RbSnBr3 in Pm-3m, cubic was studied in PBE, where its average volume per atom equals 40.3 Å³/atom.
Within PBEsol, PtCo3V2Si2 in Pm, monoclinic is found to have a calculated band-gap energy of 0.00 eV.
Within PBE, cubic LaAlO3 (+2% [110] uniaxial strain) is found to have a lowest optical-branch frequency at the BZ center (negative for an imaginary mode) of 108.3 cm^-1.
Within PBE+U, Pb3NiNb2O9 in Cm, monoclinic is found to have an average volume per atom of 14.0 Å³/atom.
Within BLYP, PbIrAs2 in R3m, rhombohedral (P = 4 GPa) is found to have an electronic DOS in a window of about ±0.2 eV centered on the Fermi energy of 0.574 states/eV per atom and an average vF of 4.850 10⁵ m/s.
Within PET-OMat-S (machine-learned potential), Cu6ZnBi in Pmm2, orthorhombic (remark: doubtful: it relaxed to a cell whose proportions differ from the given one's by over 8%) is found to have a Hill shear modulus of 17.76 GPa, an isotropic Young's modulus in the Voigt–Reuss–Hill (VRH) scheme of 50.06 GPa, a polycrystalline Poisson's ratio ν (Hill average) of 0.409, a polycrystalline P-wave velocity of 3.495 km/s, a transverse elastic wave velocity in the polycrystal of 1.369 km/s and an elastic-constant Debye temperature TD of 190.1 K.
In4Ga4SSe7 in P3m1, trigonal (P = 2 GPa) was studied in PBE+D3(BJ), where its average volume per atom equals 24.9 Å³/atom.
Mn2OS in P-6m2, hexagonal (P = 10 GPa) was studied in PBEsol, where its lattice constant a equals 2.902 angstrom, its unit cell dimension c equals 5.485 angstrom, its density equals 6.555 g cm⁻³ and its average nearest-neighbor distance ⟨dNN⟩ equals 2.148 angstrom.